formula, symmetry, system, method, CBM depth below vacuum [eV]
V2SiO4, Pnma, "(110) slab, 2 O termination above SiO, O, V and 2 V, from the bulk band edges", r2SCAN+U, 2.56